According to HSE06, C9H11Cl3N2O5 (P-1, no. 2) has a computed direct band gap of 3.83 eV and a bandgap calculated with spin–orbit coupling (SOC) of 3.83 eV.

According to r2SCAN, the Cu-Au-Zn compound CuAu2Zn8 (C2/m, no. 12) has a wavelength at the reflectance minimum of 520 nm and a minimum reflectance of the dip of 63 %.

According to r2SCAN, the Y-Zr compound YZr11 (P6/mmm, no. 191) has a first-neighbor distance r(Zr–Zr) of 2.95 Å and a first-neighbor distance r(Y–Y) of 3.19 Å.

According to r2SCAN, Ti5GaSb3 (P63/mcm) has an unsigned quadrupole coupling constant (QCC) of Sb of 105 MHz and a highest zero-field quadrupole resonance frequency of the Sb nuclei of 29.6 MHz.